At the HSE06 level, Zr4GeN2S (space group P-6m2) shows a calculated Eg of 0.00 eV.
At the r2SCAN+U+rVV10 level, MgNi3F8 (space group No. 166) shows a NV (300 K) of 3.5e+20 per cm³, a ΔE to next VB (same spin) of 0.00 eV and a magnitude of the VBM offset between spin channels of 0.03 eV.
At the r2SCAN level, Rb2YBiO4 (space group No. 10) shows a valence-band hole effective mass at an angle of 2° to a of 0.47 mₑ, a m*h,b of 1.4 mₑ and a valence-band hole effective mass at an angle of 2° to the reciprocal axis c* of 3.0 mₑ.
According to r2SCAN, Zr3Zn (space group Pm-3n) has a CIELAB lightness L* of 83, a CIELAB a* (+ red, − green) of 5, a color parameter b* of -3 and a CIELAB chroma C* of 5.
At the r2SCAN level, BaRh2In2 (space group No. 70) shows a minimum Rh–In interatomic distance of 2.61 Å and a minimum Ba–Rh interatomic distance of 3.39 Å.
At the r2SCAN level, Ba2Au3Bi (space group No. 69) shows a calculated Eg of 0.00 eV.
At the r2SCAN+rVV10 level, Ba5Te4S (space group No. 71) shows a ΔHf of -2.15 eV/atom.
According to r2SCAN+rVV10, C5H5AgN2O4 (space group C2/c) has a N 2p orbital occupancy per atom of 2.7, an occupied N 2p band center relative to the valence band maximum of -7.79 eV, a H 1s orbital occupancy per atom of 0.7 and an occupied H 1s band center relative to the valence band maximum of -7.04 eV.
At the r2SCAN level, SrAg6Al6 (space group No. 71) shows a bulk resistivity times mean free path along the axis where the product is largest of 20.6 ×10⁻¹⁶ Ω m².
According to r2SCAN+SOC, Na2C2O4N8·3H2O (space group No. 5) has a spin-splitting energy ΔE (VB) of 0.00 meV and a conduction-band spin splitting of 0.00 meV.
According to r2SCAN, CaScGa (space group Pnma) has a magnitude of e²qQ/h at the Sc site of 7.65 MHz, a highest-frequency Sc NQR line of 1.60 MHz, an electric field gradient Vzz at Ga of -1.84 ×10²¹ V/m², a (Vxx − Vyy)/Vzz at the Ga site of 0.26, a magnitude of e²qQ/h at the Ga site of 7.61 MHz and a highest-frequency Ga NQR line of 3.85 MHz.
According to r2SCAN, TiFeCo6 (space group No. 123) has a CIELAB lightness L* of 83, a CIELAB a* (+ red, − green) of -1, a color parameter b* of 3 and a CIELAB chroma C* of 4.